formula  symmetry  system  functional  result
PtPdNi2Si2  P4mm  neutral Pd-on-Si antisite (next to 4 Ni, 4 Pd and 1 Pt), 24 atoms per supercell  HISS  mean density of states in a window of roughly ±0.4 eV centred on E_F 0.324 states/eV per atom
Y7RuI12  R-3  Lu substituting for Y (6-fold site), 1 in 14  hybrid DFT (HSE06)  total magnetic moment per cell 2 μB; maximum local spin moment 0.095 μB